Computed values

We ran PBE on Sr2CaTi2O7 (#107) (+1.5% uniaxial strain along [001]) and found that its directional harmonic mean hole mass ⟨1/mh*⟩⁻¹ is 1.372 m_e, its ΔE vs. the undeformed cell is 1.698 meV atom⁻¹ and its uniaxial stress (tension positive) is 2.946 GPa.

We ran rev-vdW-DF2 on BeLa2Sb2Te (P-6m2) and found that its mean atomic volume is 38.2 Å³ per atom.